Computed values

PtPdGe4 (space group R-3m), neutral Ge-on-Pd antisite, 24-atom cell by r²SCAN → average outward relaxation of the first-neighbor shell around the defect 0.078 Å, maximum host-atom displacement 0.079 Å
AgIrLa2 (space group R-3m) by SevenNet-0 (machine-learned potential) → modulus of rigidity (Hill average) 13.50 GPa, VRH Young's modulus 37.60 GPa, elastic constant C11 72.42 GPa, elastic constant C12 50.34 GPa, elastic constant C13 50.48 GPa, elastic constant C33 78.52 GPa
Zn7Se2Te5 (space group Cm), Br substituting for Te (site 5 of 5), 1 in 15 by HSE → computed max. energy gap near EF 1.390 eV, computed energy separation between the highest filled and lowest empty states 0.000 eV
RhNb, (101)-cut slab, ~11 Å thick, outermost Nb replaced by Ta by N12 → WF 4.18 eV
CuRhSr2O6, (100)-cut slab, ~10 Å thick, outermost O replaced by N by HISS → largest on-site spin moment 1.383 Bohr magnetons
Co2CaBP (space group I4mm), (100) face, t_film = 7.2 Å by rVV10 → density of electronic states g(E) within roughly 0.2 eV on either side of the Fermi level 0.536 states/eV per atom
V2TiHfN4 (space group R3m), (11-20) face, t_film = 7.5 Å by r²SCAN+SOC → density of electronic states g(E) within roughly 0.2 eV on either side of the Fermi level 0.487 states/eV per atom
Ge2STe (space group P21/m), (110) surface, 6.6 Å film by HSEsol+SOC → computed min. direct gap 1.630 eV
AlZn2Ti5 (space group I4/mmm), (100) face, t_film = 9.9 Å by r²SCAN → density of electronic states g(E) within roughly 0.2 eV on either side of the Fermi level 1.112 states/eV per atom
Ba2Ir3O9 (space group I23) by DFT-LDA (remark: doubtful: it includes the strain energy of another functional's geometry) → ΔHf -1.87 eV atom⁻¹
CuPt2Mo (space group P4/mmm), (110) face, t_film = 5.8 Å by PBEsol+DMFT → long-time d-shell moment in the paramagnet (maximum over sites) 0.278 Bohr magnetons, largest instantaneous d-shell magnetic moment 1.845 Bohr magnetons, m*/m_band 1.098
MoCu3Te4 (space group P-43m), P substituting for Te, 1 in 16 by GGA-PBEsol → density of electronic states g(E) within roughly 0.4 eV on either side of the Fermi level 0.596 states/eV per atom
Ga4Co3 (space group R-3m) by v2-sregTM → density of electronic states g(E) within roughly 0.2 eV on either side of the Fermi level 0.716 states/eV per atom
Zn4PtHf5 (space group P4/mmm), (101) face, t_film = 9.7 Å by HSE → density of electronic states g(E) within roughly 0.2 eV on either side of the Fermi level 0.582 states/eV per atom
ReKCl4F2 (space group I4/mmm) by TM → density of electronic states g(E) within roughly 0.4 eV on either side of the Fermi level 0.437 states/eV per atom, spin polarization ratio near the Fermi energy 99.43 %, largest on-site spin moment 1.537 Bohr magnetons
Ti2ZrN (space group Cmmm), neutral V_Ti defect, supercell of 36 atoms by r²SCAN → average outward relaxation of the first-neighbor shell around the defect 0.128 Å, maximum host-atom displacement 0.130 Å